Computed values

Within r2SCAN, K2SnF6 in P42/mnm is found to have a volume of 19.0 Å³ per atom. Within phonons alone in r2SCAN, at 300 K, Ta3ReTc2 in No. 123 is found to have a mean free path of electrons at 300 K of 48.9 nm. Within r2SCAN+rVV10, Li2Zn5 in No. 191 is found to have a spin polarisation of the current, negative for the minority spin of 0.0 %, a root-mean-square Fermi velocity of 10.55 10⁵ m/s, a lowest plasma frequency of any direction of 6.61 eV, a resistivity times mean free path of 12.3 10⁻¹⁶ Ω m², a resistivity times mean free path, along the best axis of 12.2 10⁻¹⁶ Ω m² and a resistivity times mean free path, along the worst axis of 12.4 10⁻¹⁶ Ω m². InCr3Se6 in R-3 was studied in r2SCAN, where its electron effective mass equals 0.97 electron masses.